Calculated properties

Na<sub>4</sub>CuMn<sub>5</sub>O<sub>10</sub> (P-1); r²SCAN+U; enthalpy of formation -1.89 eV atom⁻¹
Li<sub>2</sub>VO<sub>3</sub> (R-3c); r²SCAN; ρ<sub>calc</sub> 3.90 g/cm3; cohesive energy per atom 5.13 eV atom⁻¹; electronic density of states at the Fermi level N(E<sub>F</sub>) 0.202 per eV per atom
Nb<sub>9</sub>Se (C2/m); r²SCAN+rVV10; enthalpy of formation -0.15 eV atom⁻¹
potassium μ-oxo-bis(pentachlororuthenate(IV)) (I4/mmm); r²SCAN+rVV10; ρ<sub>calc</sub> 2.89 g/cm3; ΔE vs. competing phases -5 meV per atom; cohesive energy per atom 3.55 eV atom⁻¹
PtTiO<sub>4</sub> (Imma); HSE06; cell volume per atom 12.8 Å³/atom
Ba<sub>2</sub>AuO<sub>2</sub>Cl (R-3m); r²SCAN+rVV10; computed minimum direct band gap 2.54 eV
KAu<sub>3</sub>S<sub>2</sub> (P-3m1); Slack's formula on r²SCAN+rVV10's elastic constants; Slack-model lattice thermal conductivity κ<sub>L</sub> at 300 K 0.3 W m⁻¹ K⁻¹
Ni<sub>2</sub>Au<sub>7</sub>P (P6<sub>3</sub>/mmc); r²SCAN; enthalpy of formation -0.11 eV atom⁻¹
LiScPtCd (F-43m); r²SCAN; density-of-states ratio g(E<sub>F</sub>)/⟨g(E)⟩ (average taken on the fuller side) 2.29; fuller-side mean DOS ⟨N(E)⟩ 0.40 per eV per atom
Li<sub>6</sub>Co<sub>3</sub>I<sub>14</sub> (P-1); r²SCAN; ρ<sub>calc</sub> 4.65 g/cm3; cohesive energy per atom 2.57 eV atom⁻¹
K2PdI3Cl (Amm2); HSE06; computed minimum direct band gap 1.73 eV
CeYPt<sub>4</sub> (F-43m); r²SCAN; ρ<sub>calc</sub> 14.66 g/cm3; cohesive energy per atom 6.27 eV atom⁻¹; electronic density of states at the Fermi level N(E<sub>F</sub>) 0.459 per eV per atom